{"compound": "a shorted capacitor of polar (Pca21) ZrO2 (001) between Ti-ended TiN(111) electrodes", "system": "8 cation planes thick, rock-salt TiN strained to fit the film, abrupt single-domain model, polarization counted from cubic fluorite, with 1/2 O removed and 1/2 F added for each outermost cation at its top interface", "method": "r²SCAN+rVV10", "remark": "not checked against measurements", "energy of the up-polarized state relative to the down-polarized state [J/m²]": -0.26, "top-electrode voltage that equalises the energies of the two polarisation states (to first order) [V]": 0.27}
{"compound": "GaN", "system": "tantalum interstitial defect, charge +3, no free-carrier scattering, averaged over directions", "method": "PBEsol (partly with r²SCAN force constants) + T-matrix and Boltzmann transport", "remark": "the same calculation in r2SCAN missed its lab check on dopants that give free carriers; the defect's scattering is probably a little low; rough, as a distortion around the defect is nearly unstable", "κph (T = 300 K, n_def = 1 × 10¹⁷ cm⁻³) [W/(m K)]": 221, "κ_lat(300 K) at a defect concentration of 1×10¹⁸ cm⁻³ [W/(m K)]": 204, "300 K lattice thermal conductivity at a defect density of 1E19 cm-3 [W/(m K)]": 135, "lattice contribution to the thermal conductivity at 300 K with 1 × 10²⁰ defects per cm³ [W/(m K)]": 40.9}
{"compound": "reaction AlH(hfac)* → Al(hfac)* + H* on Al/Cu-terminated η2-CuAl(001) (axes b < c < a)", "system": "hfac: hexafluoroacetylacetonate", "method": "optB88-vdW//rev-vdW-DF2", "remark": "the same calculation in rev-vdW-DF2 missed its lab check", "forward activation barrier from the adsorbed reactant [eV]": 1.25}
{"compound": "a-SiO2 with F (reconstructed)", "system": "one impact of a neutral 25 eV F atom, incident along the normal, on a line that passes 0.56 Å from F 1.4 Å below the top and 0.92 Å from Si 2.3 Å below the top, slab at 0 K, depths below the host's highest atom, negative above it", "method": "r²SCAN molecular dynamics", "remark": "one trajectory, not a mean; a learned potential made the glass", "potential energy gain after 0.6 fs [eV]": -0.03, "potential energy gain after 4.5 fs [eV]": -0.06, "potential energy gain after 8.5 fs [eV]": 1.00, "potential energy gain after 13.8 fs [eV]": 10.36, "potential energy gain after 21.3 fs [eV]": 1.48, "potential energy gain after 29.9 fs [eV]": 6.38}
{"compound": "amorphous In-Ga oxide (In:Ga = 1:5)", "system": "O atom (bonded to 1 In and 2 Ga at 1.86 to 2.11 Å) (the higher in coupling of 2 such), defect-free, quenched sample 4", "method": "HSE06 on r²SCAN geometries", "remark": "such values missed their lab check; a learned potential made the glass", "C_Q(¹⁷O) [MHz]": 5.12}
{"compound": "gas-phase protolysis Pt(CH3)2(cod) + (CH3)3CNH2 → Pt((CH3)3CNH)(CH3)(cod) + CH4", "system": "cod: 1,5-cyclooctadiene", "method": "ωB97M-V//ωB97X-D3(BJ)", "remark": "this method missed its lab check on activation energies", "Δ‡H at 298 K (singlet PES, referenced to separated reactants) [kJ/mol]": 161.2}
{"compound": "a shorted capacitor of wurtzite Al0.67Sc0.33N (0001) between Ti-ended TiN(111) electrodes", "system": "8 cation planes thick, ordered alloy with zigzag chains of the rarer cation, rock-salt TiN strained to fit the film, abrupt single-domain model, polarized from bottom to top, with one N vacancy in the layer of cation plane 6 from the bottom, one per 55 Å², neutral cell, planes counted from the interface that the polarization points away from", "method": "r²SCAN+rVV10", "remark": "not checked against measurements; the electrode is strained by up to 5.6%", "local band energy relative to EF in cation plane 1, with the defect minus without [eV]": -0.06, "local band energy relative to EF in cation plane 2, with the defect minus without [eV]": -0.23, "local band energy relative to EF in cation plane 3, with the defect minus without [eV]": -0.41, "local band energy relative to EF in cation plane 4, with the defect minus without [eV]": -0.60, "local band energy relative to EF in cation plane 5, with the defect minus without [eV]": -0.78, "local band energy relative to EF in cation plane 6, with the defect minus without [eV]": -0.96}
{"compound": "interstitial boron at the coincidence interface of B20-structure CoSi(001) and Ru(0001)", "system": "one solute atom per 0.96 nm², matched at 5:15 surface cells, rotated by 11.6°, Ru strained by 2.5% and -1.4%", "method": "PBEsol", "remark": "not checked against measurements; an idealized interface, with no sites tried inside the Ru; the interface was relaxed in a higher electronic state", "segregation energy for the energetically preferred site, interstitial solute in bulk CoSi as reference (negative = stable segregation) [eV]": -2.80}